Simulation summary

methylated amorphous SiO$_{2}$ as a model for SiOCH, with 2.8 Si–CH$_{3}$ nm⁻² and 1.4 OH nm⁻², BCl3 adsorbed, 1.45 nm² cell, gas at 10 Pa by transition-state theory on HSE06-D3(BJ)//r2SCAN+rVV10 (remark: not checked against measurements; one patch of a glass that a learned potential made; the slab may have a lower form) -> log10(equilibrium coverage) of the molecularly adsorbed species at 250 °C, as a fraction of sites and with reactions neglected -8.7